trigonal magnesium phosphide (space group P-3m1) | r2SCAN | lattice constant a 4.136 Å | lattice constant c 6.529 Å | density 2.316 g/cm³ | mean distance to the nearest neighbour 2.578 Å [expt.: Mg3P2 (Ia-3): density = 2.055 g/cm³]
orthorhombic ZrNbGe2O8 (space group Pmm2) | PBE+D3(BJ) | formation energy -2.18 eV/atom
ZrS2, sheet | PBEsol | electron affinity 5.41 eV
rhombohedral Zr4HfC2N3 (space group R-3m), +2.4% axial strain in the [0001] direction | r2SCAN+rVV10 | density of states within about 0.2 eV of the Fermi level 0.247 states/eV per atom